With r²SCAN, we obtain for tetragonal hafnium iron cobalt boride (HfFeCo<sub>2</sub>B) [P4/mmm, tetragonal] an average interband ε₂ between 800 and 2500 nm of 20.
With r²SCAN, we obtain for monoclinic nickel palladium germanide (Ni<sub>3</sub>PdGe<sub>4</sub>) [Pm, monoclinic] an average interband ε₂ between 800 and 2500 nm of 26.
Calculations on orthorhombic NbV<sub>3</sub>W<sub>2</sub> intermetallic [Cmmm, orthorhombic] with r²SCAN yield an average interband ε₂ between 800 and 2500 nm of 25.
Calculations on orthorhombic NbVCo intermetallic [Imma, orthorhombic] with r²SCAN yield an average interband ε₂ between 800 and 2500 nm of 53.
With r²SCAN, we obtain for orthorhombic Sc<sub>2</sub>GeSe [Pmmn, orthorhombic] an average interband ε₂ between 800 and 2500 nm of 17.
With r²SCAN, we obtain for tetragonal molybdenum aluminum boride (Mo<sub>2</sub>AlB<sub>2</sub>) [P4/mbm, tetragonal] an average interband ε₂ between 800 and 2500 nm of 11.
With r²SCAN, we obtain for tetragonal magnesium hafnium antimonide (MgHfSb) [P4/nmm, tetragonal] an average interband ε₂ between 800 and 2500 nm of 3.7.
Calculations on hexagonal HfPtZn intermetallic [P-62m, hexagonal] with r²SCAN yield an average interband ε₂ between 800 and 2500 nm of 35.
With r²SCAN, we obtain for orthorhombic palladium gallium telluride (Pd<sub>8</sub>Ga<sub>2</sub>Te) [Immm, orthorhombic] an average interband ε₂ between 800 and 2500 nm of 43.
With r²SCAN, we obtain for tetragonal Ca<sub>2</sub>Ga<sub>7</sub>Al intermetallic [P-4m2, tetragonal] an average interband ε₂ between 800 and 2500 nm of 19.
Calculations on tetragonal ZrIr<sub>2</sub>Pd intermetallic [P4/mmm, tetragonal] with r²SCAN yield an average interband ε₂ between 800 and 2500 nm of 35.
With r²SCAN+rVV10, we obtain for tetragonal Ba<sub>2</sub>CaPd<sub>4</sub>Bi<sub>3</sub> intermetallic [P-4m2, tetragonal] an average interband ε₂ between 800 and 2500 nm of 24.